Computed values

Compound, System, Functional, d_min(Ru_ads-Ru_surf) [Å], Closest C(ads)–Ru(surf) contact [Å], Closest O(ads)–Ru(surf) contact [Å], Closest Cl(ads)–Ru(surf) contact [Å], Longest intra-adsorbate Ru-C bond length [Å], Longest intra-adsorbate C-O bond length [Å]
RuCl₂(CO)₃ adsorbed on CO-precovered Ru(0001) with 7.9 CO per nm², 1.02 nm² cell, rev-vdW-DF2, 2.87, 2.13, 2.15, 2.41, 1.95, 1.25